compound & system & functional & remark & result \\
\hline
bare Mo(110) & MoO2Cl2 adsorbed on a full inhibitor layer of HCOOH (bound by HCOOH → CHO2* + ½ H2; 7.2 per nm²), less one molecule per cell,, 1.54 nm² cell & r2SCAN+rVV10 & - & nearest-neighbor distance from the molecule's Mo to inhibitor O 2.27 Å; minimum interatomic distance between O of the adsorbed molecule and Mo of the substrate surface 1.90 Å; height of the precursor Mo atom above the topmost heavy atom of the undisturbed layer 0.9 Å; net QTAIM (Bader) charge of the adsorbed species -0.62 e \\
a-Al₂O₃ with an OH site density of 7.2 sites/nm² & MoO2Cl2 adsorbed on a full inhibitor layer of HCOOH (bound by HCOOH + OH* → CHO2* + H2O; 4.5 per nm²), 1.11 nm² cell & r2SCAN+rVV10 & one patch of a glass that a learned potential made; the slab has a lower form & nearest-neighbor distance from the molecule's Mo to inhibitor O 2.24 Å; height of the precursor Mo atom above the topmost heavy atom of the undisturbed layer 0.6 Å; net QTAIM (Bader) charge of the adsorbed species -0.09 e \\